Calculated properties

crystal & space group & functional & extinction coefficient κ of the film at a wavelength of 248 nm & optical constant n of the film at a wavelength of 248 nm \\
\hline
CuMg2AlSe4 & I-42m & r2SCAN with the gap of HSE06, with independent particles & 0.70 & 2.58 \\
RbNiAsO$_4$ & #148 & r2SCAN+U with the gap of HSE06, with independent particles & 0.00 & 1.95 \\
Na2Tl3Bi & C2/m & r2SCAN+rVV10, with independent particles & 1.94 & 0.94 \\
double perovskite IrO6Sr2Zn & P2_1/c & r2SCAN with the gap of HSE06, with independent particles & 0.37 & 1.83 \\
NiCu$_2$Zn & #123 & r2SCAN, with independent particles & 1.95 & 1.77 \\
CaIn$_5$O$_8$ & #216 & r2SCAN, with independent particles & 0.30 & 2.21 \\
alpha-Sr$_2$CrO$_4$ & - & r2SCAN, with independent particles & 0.64 & 1.86 \\
In$_7$Sn$_2$ & #162 & r2SCAN, with independent particles & 2.55 & 0.22 \\
BiScS$_2$ & #166 & r2SCAN+rVV10, with independent particles & 1.59 & 1.87 \\
CaFe2O4-type NaRh$_2$O$_4$ & - & r2SCAN, with independent particles & 1.30 & 2.53 \\
Fe4O5 & Cmcm & r2SCAN+U with the gap of HSE06, with independent particles & 1.02 & 2.20 \\
DyFeO3 & Pnma & r2SCAN+U with the gap of HSE06, with independent particles & 0.92 & 2.95 \\
Sb$_8$S$_3$ & #166 & r2SCAN+D4, with independent particles & 2.67 & 1.20 \\
trirutile Ta$_2$VO$_6$ & - & r2SCAN with the gap of HSE06, with independent particles & 0.10 & 2.47 \\
ScZnIn & #189 & r2SCAN, with independent particles & 2.92 & 1.45 \\
MgCd2ZnTe4 & I-4 & r2SCAN with the gap of HSE06, with independent particles & 1.92 & 3.09 \\